crystal; symmetry; functional; remark; highest zone-center phonon frequency [cm⁻¹]
ZrWIr6; P4/mmm; GGA-PBEsol; without LO-TO splitting; 225